Calculated properties

## Pt3Te2Se (R32)
r2SCAN results
remark: doubtful: the cell and its end members may not have kept one structure
mixing enthalpy with respect to P63/mmc PtTe and P63/mmc PtSe: 0.801 meV atom⁻¹